Crystal & Space group & Functional & Mean atomic volume [A^3/atom] \\
\hline
tetragonal ScTaC$_2$ & P4/mmm & DFT-PBEsol & 11.3 \\